Computed values

HCOOH(ads) → COOH(ads) + H(ads) on Mo(321) at a Br precoverage of 6.3 nm⁻², 1.11 nm² cell
functional: RPBE//rev-vdW-DF2
remark: the reactant is unbound in this method, so this means little
E_a from the adsorbed reactant: 0.19 eV